{"compound": "m-hafnium dioxide", "system": "complex of substitutional magnesium on the hafnium site and an oxygen vacancy (Mg_{Hf}–V_{O}), charge -1, spin 1/2, on the O site with 3 Hf at a mean 2.08 Å, about C1 symmetry, nucleus: Hf with 6 O at 2.04 to 2.23 Å, 3.39 Å from the atom with the most spin", "method": "HSE06", "remark": "hardly checked against measurements for such a metal; the orbital term is left out, and may be large; the isotropic part lacks core polarization", "principal ¹⁷⁷Hf hyperfine value (smallest in size) [MHz]": 109, "principal ¹⁷⁷Hf hyperfine value (middle in size) [MHz]": 115, "principal ¹⁷⁷Hf hyperfine value (largest in size) [MHz]": 144}